First-principles data

Calculations on a complex of arsenic substituting for silicon and a carbon vacancy (As_Si–V_C) in 4H-SiC (4H polytype, charge 0, spin 1/2, on the hexagonal site of Si and the quasi-cubic site of C, about Cs symmetry, nucleus: C with 4 Si at 1.87 to 1.91 Å, 4.8 Å from the atom with the most spin, mean of 2 alike) with HSE yield a ¹³C Fermi contact term a of 32.1 MHz, a ¹³C anisotropic hyperfine parameter b (A∥ = a + 2b) of 3.55 MHz, an integrated spin magnetization in the atom's Voronoi volume of 0.039 electrons, a net s-electron spin within the atom's projector augmented-wave sphere of 0.005 electrons and a p-orbital spin population in the atom's PAW sphere of 0.019 electrons.
Calculations on a chlorine substitutional (Cl_C) in cubic C (Fd-3m) (charge +1, spin 1, about C2v symmetry, nucleus: C with 4 C at 1.52 to 1.54 Å, 3.65 Å from the atom with the most spin, mean of 4 alike) with r2SCAN on HSE06 geometries (remark: in a test radical the isotropic part was over 25% off the all-electron value) yield a ¹³C Fermi contact term a of 8.21 MHz and a ¹³C anisotropic hyperfine parameter b (A∥ = a + 2b) of 0.80 MHz.
With r2SCAN on HSE06 geometries, we obtain for a complex of carbon substituting for oxygen and fluorine substituting for oxygen (C_O–F_O) in m-HfO2 (charge 0, spin 1/2, on the O site with 4 Hf at a mean 2.20 Å and the O site with 3 Hf at a mean 2.08 Å, about C1 symmetry, nucleus: C with 4 Hf at 2.18 to 2.24 Å, part of the defect and with the most spin) (remark: this charge is never the stable one; in a test radical the isotropic part was over 25% off the all-electron value) a ¹³C Fermi contact term a of 70.7 MHz and a ¹³C anisotropic hyperfine parameter b (A∥ = a + 2b) of 59.1 MHz.
Calculations on a complex of carbon substituting for nitrogen and carbon substituting for silicon (C_N–C_Si) in beta-Si3N4 (charge +2, spin 1/2, on the N site with 3 Si at a mean 1.73 Å, about Cs symmetry, nucleus: C with 2 N at 1.36 Å and 1 C at 1.47 Å, part of the defect, 1.47 Å from the atom with the most spin) with DD-PBE0 on HSE06 geometries yield a ¹³C Fermi contact term a of -34.4 MHz, a ¹³C anisotropic hyperfine parameter b (A∥ = a + 2b) of -1.63 MHz and an integrated spin magnetization in the atom's Voronoi volume of -0.001 electrons.
Calculations on Sn on Si's site next to interstitial C in diamond cubic Si (Fd-3m) (charge -1, spin 1/2, about Cs symmetry, nucleus: C with 3 Si at 1.76 to 1.79 Å, part of the defect, 1.76 Å from the atom with the most spin) with HSE (remark: probably depends on the cell's size) yield a ¹³C Fermi contact term a of -0.50 MHz, a ¹³C anisotropic hyperfine parameter b (A∥ = a + 2b) of 1.18 MHz, an integrated spin magnetization in the atom's Voronoi volume of 0.006 electrons and a p-orbital spin population in the atom's PAW sphere of 0.001 electrons.
With r2SCAN on HSE06 geometries, we obtain for a complex of carbon substituting for oxygen and magnesium substituting for silicon (C_O–Mg_Si) in low quartz (SiO2) (charge 0, spin 1, about C1 symmetry, nucleus: C with 1 O at 1.35 Å and 1 Si at 1.84 Å, part of the defect and with the most spin) (remark: the ground state is unsure; in a test radical the isotropic part was over 25% off the all-electron value) a ¹³C Fermi contact term a of 253 MHz and a ¹³C anisotropic hyperfine parameter b (A∥ = a + 2b) of -40.1 MHz.